Calculated properties

## pair of neutral Na and Mo atoms in vacuum, lowest electronic state found, relative to the separate atoms
scalar-relativistic r2SCAN results
remark: not checked against measurements
interaction potential at an internuclear distance of 1.1 Å: 57.71 eV
interaction potential at an internuclear distance of 1.2 Å: 38.89 eV
interaction potential at an internuclear distance of 1.3 Å: 26.46 eV
interaction potential at an internuclear distance of 1.4 Å: 18.26 eV
interaction potential at an internuclear distance of 1.5 Å: 12.77 eV
interaction potential at an internuclear distance of 1.6 Å: 8.870 eV

## pair of neutral Ar and Au atoms in vacuum, lowest electronic state found, relative to the separate atoms
scalar-relativistic MP2 results
remark: not checked against measurements
interaction potential at an internuclear distance of 0.45 Å: 2719.5 eV
interaction potential at an internuclear distance of 0.5 Å: 1972.1 eV
interaction potential at an internuclear distance of 0.6 Å: 1109.9 eV
interaction potential at an internuclear distance of 0.7 Å: 657.4 eV
interaction potential at an internuclear distance of 0.8 Å: 393.1 eV
interaction potential at an internuclear distance of 0.9 Å: 239.9 eV

## pair of neutral Si and Ge atoms in vacuum, lowest electronic state found, relative to the separate atoms
scalar-relativistic LDA results
remark: not checked against measurements
interaction potential at an internuclear distance of 0.2 Å: 8511.7 eV
interaction potential at an internuclear distance of 0.25 Å: 5325.5 eV
interaction potential at an internuclear distance of 0.3 Å: 3470.1 eV
interaction potential at an internuclear distance of 0.35 Å: 2337.1 eV
interaction potential at an internuclear distance of 0.4 Å: 1633.2 eV
interaction potential at an internuclear distance of 0.45 Å: 1182.4 eV

## pair of neutral Zn and Br atoms in vacuum, lowest electronic state found, relative to the separate atoms
scalar-relativistic MP2 results
remark: not checked against measurements
interaction potential at an internuclear distance of 0.35 Å: 4623.0 eV
interaction potential at an internuclear distance of 0.4 Å: 3197.6 eV
interaction potential at an internuclear distance of 0.45 Å: 2300.7 eV
interaction potential at an internuclear distance of 0.5 Å: 1678.2 eV
interaction potential at an internuclear distance of 0.6 Å: 939.6 eV
interaction potential at an internuclear distance of 0.7 Å: 545.3 eV

## pair of neutral Mn and Ge atoms in vacuum, lowest electronic state found, relative to the separate atoms
scalar-relativistic LDA results
remark: not checked against measurements
interaction potential at an internuclear distance of 0.25 Å: 8459.3 eV
interaction potential at an internuclear distance of 0.3 Å: 5493.0 eV
interaction potential at an internuclear distance of 0.35 Å: 3778.7 eV
interaction potential at an internuclear distance of 0.4 Å: 2589.7 eV
interaction potential at an internuclear distance of 0.45 Å: 1784.6 eV
interaction potential at an internuclear distance of 0.5 Å: 1264.3 eV

## pair of neutral Br and Xe atoms in vacuum, lowest electronic state found, relative to the separate atoms
scalar-relativistic CCSD(T) results
remark: not checked against measurements
interaction potential at an internuclear distance of 0.8 Å: 580.0 eV
interaction potential at an internuclear distance of 0.9 Å: 366.5 eV
interaction potential at an internuclear distance of 1 Å: 242.0 eV
interaction potential at an internuclear distance of 1.1 Å: 165.3 eV
interaction potential at an internuclear distance of 1.2 Å: 114.6 eV
interaction potential at an internuclear distance of 1.3 Å: 79.82 eV

## pair of neutral Al and Pt atoms in vacuum, lowest electronic state found, relative to the separate atoms
scalar-relativistic ωB97M-V results
remark: not checked against measurements
interaction potential at an internuclear distance of 0.6 Å: 814.0 eV
interaction potential at an internuclear distance of 0.7 Å: 480.4 eV
interaction potential at an internuclear distance of 0.8 Å: 295.2 eV

## pair of neutral Na and Ba atoms in vacuum, lowest electronic state found, relative to the separate atoms
scalar-relativistic Hartree-Fock results
remark: not checked against measurements
interaction potential at an internuclear distance of 0.2 Å: 10693.2 eV
interaction potential at an internuclear distance of 0.25 Å: 6597.2 eV
interaction potential at an internuclear distance of 0.3 Å: 4392.1 eV
interaction potential at an internuclear distance of 0.35 Å: 3051.3 eV
interaction potential at an internuclear distance of 0.4 Å: 2158.3 eV
interaction potential at an internuclear distance of 0.45 Å: 1563.2 eV

## pair of neutral Na and Pt atoms in vacuum, lowest electronic state found, relative to the separate atoms
scalar-relativistic r2SCAN results
remark: not checked against measurements; lacks spin-orbit coupling, which matters here
interaction potential at an internuclear distance of 0.9 Å: 157.4 eV
interaction potential at an internuclear distance of 1 Å: 98.82 eV
interaction potential at an internuclear distance of 1.1 Å: 62.29 eV
interaction potential at an internuclear distance of 1.2 Å: 39.32 eV
interaction potential at an internuclear distance of 1.3 Å: 24.49 eV
interaction potential at an internuclear distance of 1.4 Å: 15.10 eV

## an isolated pair of neutral Cr and Tc atoms, lowest electronic state found, relative to the separate atoms
scalar-relativistic MP2 results
remark: not checked against measurements; far from CCSD(T), as second order isn't enough
interaction potential at an internuclear distance of 1.2 Å: 24.60 eV
interaction potential at an internuclear distance of 1.3 Å: 8.295 eV
interaction potential at an internuclear distance of 1.8 Å: 0.577 eV

## pair of neutral B and Mn atoms in vacuum, lowest electronic state found, relative to the separate atoms
scalar-relativistic CCSD(T) results
remark: not checked against measurements
interaction potential at an internuclear distance of 0.1 Å: 9060.2 eV
interaction potential at an internuclear distance of 0.125 Å: 6343.8 eV
interaction potential at an internuclear distance of 0.15 Å: 4655.5 eV
interaction potential at an internuclear distance of 0.2 Å: 2705.5 eV
interaction potential at an internuclear distance of 0.25 Å: 1675.4 eV
interaction potential at an internuclear distance of 0.3 Å: 1094.4 eV

## pair of neutral Sc and Rh atoms in vacuum, lowest electronic state found, relative to the separate atoms
scalar-relativistic CCSD(T) results
remark: not checked against measurements
interaction potential at an internuclear distance of 1.3 Å: 19.04 eV
interaction potential at an internuclear distance of 1.4 Å: 8.804 eV
interaction potential at an internuclear distance of 1.5 Å: 2.574 eV
interaction potential at an internuclear distance of 1.6 Å: -1.100 eV
interaction potential at an internuclear distance of 1.8 Å: -4.231 eV